First-principles data

gaseous Ir(PF3)2⁺, singlet, cation of: bis(trifluorophosphine)iridium | ωB97X-D3(BJ) | center-to-ligand Ir-P separation: 2.115 Å | P–Ir–P angle: 90 deg
gaseous Ir(PH3)⁺, triplet, cation of: (phosphine)iridium | ωB97X-D3(BJ) | Ir–P separation: 2.209 Å
gaseous Ir(PF3)3⁻, singlet, anion of: tris(trifluorophosphine)iridium | ωB97X-D3(BJ) | center-to-ligand Ir-P separation: 2.146 Å | P–Ir–P angle: 116 deg